Computed values

DD-r2SCANH with spin-orbit coupling predicts that Li2OsF5 (I422) has a calculated band gap of 4.89 eV.